Computed values

Compound  Space group  Functional  Result
Sn2PtTe6  P-3m1  rev-vdW-DF2  C44 9.97 GPa; ν (Hill average) 0.362
RbLiMgSe2  #119  MACE-MPA-0+D3(BJ) (machine-learned potential)  C44 12.01 GPa; ν (Hill average) 0.239; longitudinal wave velocity of the polycrystalline aggregate 3.655 km s⁻¹; aggregate shear-wave velocity VS 2.141 km s⁻¹; elastic Debye temperature θD 240.0 K
Pd2AgCu3  #123  PET-OMat-S (machine-learned potential)  C44 83.54 GPa; ν (Hill average) 0.381
MgAg2SiSe4  #121  PET-MAD-S 1.6 (machine-learned potential)  C44 21.77 GPa; ν (Hill average) 0.354; longitudinal wave velocity of the polycrystalline aggregate 3.908 km s⁻¹; aggregate shear-wave velocity VS 1.856 km s⁻¹; elastic Debye temperature θD 212.3 K
ordered Hg0.75Zn0.25Te  #121  DFT (LDA)  C44 24.19 GPa; ν (Hill average) 0.343; longitudinal wave velocity of the polycrystalline aggregate 3.058 km s⁻¹; aggregate shear-wave velocity VS 1.496 km s⁻¹; elastic Debye temperature θD 157.4 K
Yb6NbO12  #148  MACE-MPA-0 (machine-learned potential)  C44 29.27 GPa; ν (Hill average) 0.324; longitudinal wave velocity of the polycrystalline aggregate 3.724 km s⁻¹; aggregate shear-wave velocity VS 1.902 km s⁻¹; elastic Debye temperature θD 266.8 K
Ca2MgO3  #164  rigid-ion Morse (force field)  C44 86.53 GPa; ν (Hill average) 0.290; longitudinal wave velocity of the polycrystalline aggregate 7.899 km s⁻¹; aggregate shear-wave velocity VS 4.293 km s⁻¹; elastic Debye temperature θD 618.8 K
HfZrN2O  #107  MACE-MPA-0 (machine-learned potential)  C44 17.15 GPa; ν (Hill average) 0.390; longitudinal wave velocity of the polycrystalline aggregate 5.370 km s⁻¹; aggregate shear-wave velocity VS 2.284 km s⁻¹; elastic Debye temperature θD 294.2 K